Computed values

the β-Al0.75In0.5Ga0.75O3/β-Al0.25In0.5Ga1.25O3 heterojunction, pseudomorphic on β-Al0.75In0.5Ga0.75O3(001) was studied in a dielectric-dependent hybrid with spin–orbit coupling, where its electron barrier from the first layer into the second layer equals -0.194 eV, its computed bandgap of the first layer equals 4.942 eV and its computed bandgap of the second layer equals 4.629 eV.
Within a dielectric-dependent hybrid with spin–orbit coupling, the β-In0.25Ga1.75O3/β-Al0.75In0.25GaO3 heterojunction, pseudomorphic on β-Al0.75In0.25GaO3(001) is found to have an electron barrier from the first layer into the second layer of 0.597 eV, a computed bandgap of the first layer of 4.863 eV and a computed bandgap of the second layer of 5.496 eV.